Simulation summary

cubic double perovskite caesium silver antimony iodide by r2SCAN+rVV10 → mean electron effective mass 0.21 electron masses
Zr-Rh-Pd compound Zr2RhPd (No. 26) by DFT (r2SCAN) → mean Bader charge (Zr) 1.59 e, mean Bader charge (Rh) -1.67 e, mean Bader charge (Pd) -1.50 e
Ba-Sr-Au compound BaSrAu3 (No. 63) by DFT (r2SCAN) → reflectance (450 nm) 40 %, reflectance (550 nm) 44 %, reflectance (633 nm) 47 %, reflectance (650 nm) 48 %
In5AtBr4 (No. 12) by r2SCAN+SOC → valence spin splitting 0.00 meV, valence spin splitting coefficient α 0.00 eV Å, conduction spin splitting 0.00 meV, conduction spin splitting coefficient α 0.00 eV Å
LaCoRuGe2 (I-4m2) by DFT (r2SCAN) → permittivity at 633 nm (ε1) 3.3, permittivity at 633 nm (ε2) 16
Ti2Ni2SnSb (titanium nickel tin antimonide) (No. 160) by DFT (r2SCAN) → bulk modulus 138 GPa
SrPuGeO5 (No. 15) by DFT (r2SCAN) → mean electron effective mass 8.70 electron masses
Pb2Cd(BO3)2 (No. 12) by DFT (r2SCAN) → hole mass (along b) 0.70 m_e, hole mass (at 12° from a) 1.1 m_e, hole mass (at 12° from the normal to the ab plane) 3.9 m_e
Mn-Ni-Ag compound Mn3Ni12Ag (No. 123) by DFT (r2SCAN) → mean Bader basin volume (Mn) 10.1 Å³, mean Bader basin volume (Ni) 11.5 Å³, mean Bader basin volume (Ag) 14.3 Å³
ZrIrPdCu (Pmmm) by DFT (r2SCAN) → field gradient Vzz (Zr) 2.66 ×10²¹ V/m², field gradient's asymmetry (Zr) 0.21, quadrupole coupling size (Zr) 11.3 MHz, highest NQR line (Zr) 3.37 MHz, field gradient Vzz (Pd) 8.59 ×10²¹ V/m², field gradient's asymmetry (Pd) 0.60
SrAsS3 (No. 14) by r2SCAN+rVV10 shifted to the HSE06 gap → refractive index at long wavelengths 2.34, electronic permittivity 5.46, refractive index at 589 nm 2.47, birefringence at long wavelengths 0.053, birefringence at 589 nm 0.059, Abbe number 13
Ba2SrTi3O9 (barium strontium titanium oxide) (No. 35) by DFT (r2SCAN) → field gradient Vzz (Ba) 1.14 ×10²¹ V/m², field gradient's asymmetry (Ba) 0.09, quadrupole coupling size (Ba) 6.50 MHz, highest NQR line (Ba) 3.25 MHz, field gradient Vzz (Sr) 1.04 ×10²¹ V/m², field gradient's asymmetry (Sr) 0.67